{"compound": "LiAc2SbO6", "space_group": "C2/m", "method": "r²SCAN", "n-type DOS effective mass [m₀]": 0.54, "effective density of states for electrons at T = 300 K [cm⁻³]": 9.9e+18, "ΔE to next CB [eV]": 0.19, "effective mass of holes [m₀]": 1.8, "hole density-of-states effective mass [m₀]": 2.8, "valence band effective density of states Nv at 300 K [cm⁻³]": 1.2e+20}
{"compound": "VBO₄", "space_group": "No. 2", "method": "r²SCAN", "n-type DOS effective mass [m₀]": 10, "effective density of states for electrons at T = 300 K [cm⁻³]": 8.3e+20, "ΔE to next CB [eV]": 0.03, "effective mass of holes [m₀]": 5.9, "hole density-of-states effective mass [m₀]": 5.2, "valence band effective density of states Nv at 300 K [cm⁻³]": 3e+20}
{"compound": "KRaBiO₄", "space_group": "No. 107", "method": "r²SCAN", "n-type DOS effective mass [m₀]": 0.65, "effective density of states for electrons at T = 300 K [cm⁻³]": 1.3e+19, "ΔE to next CB [eV]": 4.06, "effective mass of holes [m₀]": 5.1, "hole density-of-states effective mass [m₀]": 13, "valence band effective density of states Nv at 300 K [cm⁻³]": 1.2e+21}
{"compound": "Si3As4", "space_group": "P-43m", "method": "r²SCAN", "n-type DOS effective mass [m₀]": 0.66, "effective density of states for electrons at T = 300 K [cm⁻³]": 1.3e+19, "ΔE to next CB [eV]": 0.00, "effective mass of holes [m₀]": 0.37, "hole density-of-states effective mass [m₀]": 2.6, "valence band effective density of states Nv at 300 K [cm⁻³]": 1.1e+20}
{"compound": "KPb₂AcCl₈", "space_group": "No. 47", "method": "r²SCAN+rVV10", "n-type DOS effective mass [m₀]": 0.51, "effective density of states for electrons at T = 300 K [cm⁻³]": 9.2e+18, "ΔE to next CB [eV]": 1.23, "effective mass of holes [m₀]": 1.7, "hole density-of-states effective mass [m₀]": 2.3, "valence band effective density of states Nv at 300 K [cm⁻³]": 8.8e+19}
{"compound": "Ba₂LaBiO₆", "space_group": "No. 225", "method": "r²SCAN", "n-type DOS effective mass [m₀]": 0.94, "effective density of states for electrons at T = 300 K [cm⁻³]": 2.3e+19, "ΔE to next CB [eV]": 3.08, "effective mass of holes [m₀]": 1.1, "hole density-of-states effective mass [m₀]": 10, "valence band effective density of states Nv at 300 K [cm⁻³]": 8.2e+20}
{"compound": "RbLiPuCl₅", "space_group": "No. 15", "method": "r²SCAN+rVV10", "n-type DOS effective mass [m₀]": 11, "effective density of states for electrons at T = 300 K [cm⁻³]": 9.5e+20, "spacing of the two lowest conduction bands in the spin channel of the CBM [eV]": 0.00, "absolute energy difference between the majority- and minority-spin conduction band edges [eV]": 1.62, "hole density-of-states effective mass [m₀]": 18, "valence band effective density of states Nv at 300 K [cm⁻³]": 1.9e+21}
{"compound": "MgZrCl6", "space_group": "P-31c", "method": "r²SCAN+rVV10", "n-type DOS effective mass [m₀]": 17, "effective density of states for electrons at T = 300 K [cm⁻³]": 1.7e+21, "ΔE to next CB [eV]": 0.00, "effective mass of holes [m₀]": 2.2, "hole density-of-states effective mass [m₀]": 4.8, "valence band effective density of states Nv at 300 K [cm⁻³]": 2.6e+20}
{"compound": "ordered K₀.₅Na₀.₅AsO₃", "space_group": "No. 15", "method": "r²SCAN", "n-type DOS effective mass [m₀]": 0.56, "effective density of states for electrons at T = 300 K [cm⁻³]": 1e+19, "ΔE to next CB [eV]": 1.16, "effective mass of holes [m₀]": 9.8, "hole density-of-states effective mass [m₀]": 12, "valence band effective density of states Nv at 300 K [cm⁻³]": 9.9e+20}
{"compound": "RbK2OsO4", "space_group": "I-4m2", "method": "r²SCAN", "n-type DOS effective mass [m₀]": 9.0, "effective density of states for electrons at T = 300 K [cm⁻³]": 6.8e+20, "spacing of the two lowest conduction bands in the spin channel of the CBM [eV]": 0.20, "effective mass of holes [m₀]": 20, "hole density-of-states effective mass [m₀]": 16, "valence band effective density of states Nv at 300 K [cm⁻³]": 1.6e+21}
{"compound": "CaMg₃₀VO₃₂", "space_group": "No. 123", "method": "r²SCAN+U", "n-type DOS effective mass [m₀]": 0.26, "effective density of states for electrons at T = 300 K [cm⁻³]": 3.3e+18, "spacing of the two lowest conduction bands in the spin channel of the CBM [eV]": 1.56, "absolute energy difference between the majority- and minority-spin conduction band edges [eV]": 0.05, "hole density-of-states effective mass [m₀]": 20, "valence band effective density of states Nv at 300 K [cm⁻³]": 2.2e+21}
{"compound": "Fr₂SrTa₂O₇", "space_group": "No. 139", "method": "r²SCAN", "n-type DOS effective mass [m₀]": 1.0, "effective density of states for electrons at T = 300 K [cm⁻³]": 2.7e+19, "ΔE to next CB [eV]": 0.11, "effective mass of holes [m₀]": 3.1, "hole density-of-states effective mass [m₀]": 5.5, "valence band effective density of states Nv at 300 K [cm⁻³]": 3.2e+20}
{"compound": "monoclinic aluminum niobate", "method": "r²SCAN", "n-type DOS effective mass [m₀]": 3.5, "effective density of states for electrons at T = 300 K [cm⁻³]": 1.6e+20, "ΔE to next CB [eV]": 0.34, "effective mass of holes [m₀]": 4.1, "hole density-of-states effective mass [m₀]": 6.5, "valence band effective density of states Nv at 300 K [cm⁻³]": 4.2e+20}
{"compound": "BaY₂Ge₃O₁₀", "space_group": "No. 11", "method": "r²SCAN", "n-type DOS effective mass [m₀]": 0.47, "effective density of states for electrons at T = 300 K [cm⁻³]": 8.1e+18, "ΔE to next CB [eV]": 0.86, "effective mass of holes [m₀]": 9.9, "hole density-of-states effective mass [m₀]": 9.1, "valence band effective density of states Nv at 300 K [cm⁻³]": 6.9e+20}
{"compound": "LiCa2HgF8", "space_group": "P-1", "method": "r²SCAN", "n-type DOS effective mass [m₀]": 8.9, "effective density of states for electrons at T = 300 K [cm⁻³]": 6.6e+20, "spacing of the two lowest conduction bands in the spin channel of the CBM [eV]": 4.16, "absolute energy difference between the majority- and minority-spin conduction band edges [eV]": 3.93, "effective mass of holes [m₀]": 7.2, "hole density-of-states effective mass [m₀]": 8.8}
{"compound": "Ag14Mg2Te9", "space_group": "P-1", "method": "r²SCAN+rVV10", "n-type DOS effective mass [m₀]": 0.060, "effective density of states for electrons at T = 300 K [cm⁻³]": 3.7e+17, "ΔE to next CB [eV]": 0.81, "effective mass of holes [m₀]": 0.42, "hole density-of-states effective mass [m₀]": 0.75, "valence band effective density of states Nv at 300 K [cm⁻³]": 1.6e+19}
{"compound": "RbHgICl₂", "space_group": "No. 59", "method": "r²SCAN+rVV10", "n-type DOS effective mass [m₀]": 0.59, "effective density of states for electrons at T = 300 K [cm⁻³]": 1.1e+19, "ΔE to next CB [eV]": 0.53, "effective mass of holes [m₀]": 1.8, "hole density-of-states effective mass [m₀]": 1.9, "valence band effective density of states Nv at 300 K [cm⁻³]": 6.5e+19}
{"compound": "ordered Y₂Te₀.₅Se₂.₅", "space_group": "No. 12", "method": "r²SCAN+rVV10", "n-type DOS effective mass [m₀]": 1.0, "effective density of states for electrons at T = 300 K [cm⁻³]": 2.6e+19, "ΔE to next CB [eV]": 1.99, "effective mass of holes [m₀]": 0.70, "hole density-of-states effective mass [m₀]": 0.80, "valence band effective density of states Nv at 300 K [cm⁻³]": 1.8e+19}
{"compound": "MnGeN₂ (manganese germanium nitride)", "space_group": "No. 33", "method": "r²SCAN", "n-type DOS effective mass [m₀]": 0.31, "effective density of states for electrons at T = 300 K [cm⁻³]": 4.4e+18, "spacing of the two lowest conduction bands in the spin channel of the CBM [eV]": 1.13, "effective mass of holes [m₀]": 1.7, "hole density-of-states effective mass [m₀]": 3.0, "valence band effective density of states Nv at 300 K [cm⁻³]": 1.3e+20}
{"compound": "KCu₂NbSe₄", "space_group": "No. 40", "method": "r²SCAN+rVV10", "n-type DOS effective mass [m₀]": 3.5, "effective density of states for electrons at T = 300 K [cm⁻³]": 1.6e+20, "ΔE to next CB [eV]": 0.00, "effective mass of holes [m₀]": 1.2, "hole density-of-states effective mass [m₀]": 2.0, "valence band effective density of states Nv at 300 K [cm⁻³]": 7e+19}
{"compound": "C₂H₈INS", "space_group": "No. 14", "method": "r²SCAN+rVV10", "n-type DOS effective mass [m₀]": 1.1, "effective density of states for electrons at T = 300 K [cm⁻³]": 2.9e+19, "ΔE to next CB [eV]": 0.12, "effective mass of holes [m₀]": 2.1, "hole density-of-states effective mass [m₀]": 8.5, "valence band effective density of states Nv at 300 K [cm⁻³]": 6.2e+20}
{"compound": "PbZn₄SiTeO₁₀", "space_group": "No. 62", "method": "r²SCAN", "n-type DOS effective mass [m₀]": 1.9, "effective density of states for electrons at T = 300 K [cm⁻³]": 6.4e+19, "ΔE to next CB [eV]": 0.00, "effective mass of holes [m₀]": 4.2, "hole density-of-states effective mass [m₀]": 4.7, "valence band effective density of states Nv at 300 K [cm⁻³]": 2.6e+20}
{"compound": "Ba₂SbO₂SI", "space_group": "No. 11", "method": "r²SCAN+rVV10", "n-type DOS effective mass [m₀]": 1.9, "effective density of states for electrons at T = 300 K [cm⁻³]": 6.7e+19, "ΔE to next CB [eV]": 0.68, "effective mass of holes [m₀]": 2.1, "hole density-of-states effective mass [m₀]": 3.2, "valence band effective density of states Nv at 300 K [cm⁻³]": 1.4e+20}
{"compound": "C-type aluminum metaphosphate", "space_group": "No. 9", "method": "r²SCAN", "n-type DOS effective mass [m₀]": 0.52, "effective density of states for electrons at T = 300 K [cm⁻³]": 9.5e+18, "ΔE to next CB [eV]": 1.49, "effective mass of holes [m₀]": 12, "hole density-of-states effective mass [m₀]": 16, "valence band effective density of states Nv at 300 K [cm⁻³]": 1.5e+21}